At the r2SCAN+rVV10 with HSE06 band edges level, the interface between Rh(001) and BaO-terminated cubic perovskite-structured BaSnO3(001) shows an n-SBH of -0.148 eV.

According to r2SCAN+rVV10, TaP(101) [I41md] deposited on Ag(111) [Fm-3m] has a separation work of 2.07 J m-2, a shortest distance across the interface of 2.39 Å and a ΔΦ (film relative to the substrate) of 0.131 eV.

At the r2SCAN+rVV10 level, NiSi2(111) [Fm-3m] deposited on AlInP2(112) [P-4m2] [zincblende (110)] (remark: this method failed a lab check: work of separation) shows a separation work of 1.36 J m-2.

At the r2SCAN+rVV10 with HSE06 band edges level, a La(0001) [P63/mmc] contact to CaF2(111) [Fm-3m], lattice match 2 (remark: this method failed a lab check: a barrier's change between two metals on one substrate) shows an n-SBH of 1.92 eV and a p-SBH of 7.58 eV.

According to DFT-r2SCAN, a Ti3W gate electrode on a-HfO2 (remark: a learned potential made the glass) has a vacuum work function of the electrode cleaved from the insulator of 3.61 eV and an unrelaxed work of separation of 3.88 J m-2.

According to r2SCAN+rVV10, P63mc AlN(10-10) on P42/mnm SnO2(100), fit 2 has a separation work of 1.93 J m-2, a shortest distance across the interface of 1.72 Å and a dipole potential step across the interface of -0.677 eV.

According to r2SCAN+rVV10 with HSE06 band edges, single-layer PtTe2 on a VTe2 electrode (remark: this method failed a lab check: a barrier's change between two contacts, against spectra) has an n-SBH of 0.678 eV and a p-SBH of -0.0273 eV.

According to r2SCAN+rVV10, Im-3m Li(100) on P42/mnm MoO2(001) has a separation work of 2.39 J m-2, a shortest distance across the interface of 1.89 Å and a ΔΦ (film relative to the substrate) of -1.23 eV.